## Mg2HgZn2Se5 (I-4m2), (100) surface, 8.3 Å film
hybrid DFT (HSE06) results
theoretical smallest direct gap: 2.232 eV